Bi₂Se₃O₁₀ (100) with a PbF₂ (111) overlayer; r2SCAN+rVV10; work of separation: 0.364 J/m2; shortest interfacial contact distance: 2.09 Å; dipole-induced potential shift at the interface: -0.776 eV
ZnGa₂Te₄ (100) with a SrS (100) overlayer; r2SCAN+rVV10; work of separation: 0.276 J/m2; shortest interfacial contact distance: 3.45 Å; dipole-induced potential shift at the interface: -0.408 eV
two-layer PtTeSe slab; r2SCAN+rVV10 (remark: this method failed a lab check: work of separation); work of separation: 0.384 J/m2
InGaN₂ (100) [wurtzite (11-20)] with a ZnSe (100) overlayer; r2SCAN+rVV10; work of separation: 1.55 J/m2; shortest interfacial contact distance: 1.92 Å; dipole-induced potential shift at the interface: 0.0435 eV
Ta (110) bonded to Ti-terminated Ti₃AlC₂ (0001); r2SCAN+rVV10; work of separation: 4.67 J/m2; min(W_sep, 2γ_metal): 4.67 J/m2; wetting angle θ: 50.6 degrees; film–substrate separation: 2.54 Å
IrP₃ (110) with a SrF₂ (110) overlayer; r2SCAN+rVV10; work of separation: 0.734 J/m2; shortest interfacial contact distance: 2.22 Å; dipole-induced potential shift at the interface: -1.71 eV
Ca₂Si (001) with an Y₄C₅ (010) overlayer; r2SCAN+rVV10 (remark: this method failed a lab check: work of separation); work of separation: 1.45 J/m2
HfB₂ (101̄1) with an IrO₂ (100) overlayer; r2SCAN+rVV10; work of separation: 4.30 J/m2; shortest interfacial contact distance: 1.98 Å; contact potential: 1.73 eV
P63/mmc Mg(10-10) on Pm-3m HoTl(110); r2SCAN+rVV10; work of separation: 1.59 J/m2; shortest interfacial contact distance: 2.79 Å; contact potential: -0.105 eV
CdTe (110) with a RbCl (110) overlayer, lattice match 2; r2SCAN+rVV10; work of separation: 0.462 J/m2; shortest interfacial contact distance: 2.69 Å; dipole-induced potential shift at the interface: -1.58 eV
HfS₃ (001) with a ZrS₃ (001) overlayer; r2SCAN+rVV10; work of separation: 0.346 J/m2; shortest interfacial contact distance: 3.61 Å; dipole-induced potential shift at the interface: 0.00788 eV
Fm-3m MgO(100) on Amm2 KNbO3(100); r2SCAN+rVV10; work of separation: 0.437 J/m2; shortest interfacial contact distance: 2.14 Å; dipole-induced potential shift at the interface: 1.55 eV
GdScO₃ (001) with a LaScO₃ (001) overlayer, lattice match 2; r2SCAN+rVV10; work of separation: 3.24 J/m2; shortest interfacial contact distance: 2.08 Å
InOF (011) with a SnO₂ (110) overlayer; r2SCAN+rVV10; work of separation: 1.53 J/m2; shortest interfacial contact distance: 1.97 Å; dipole-induced potential shift at the interface: 0.598 eV
AlN (112̄0) with a Mo (110) overlayer; r2SCAN+rVV10 (remark: this method failed a lab check: work of separation); work of separation: 2.52 J/m2
Fm-3m SrF2(111) on R-3m RbSmO2(0001); r2SCAN+rVV10; work of separation: 0.133 J/m2; shortest interfacial contact distance: 3.06 Å; dipole-induced potential shift at the interface: 0.129 eV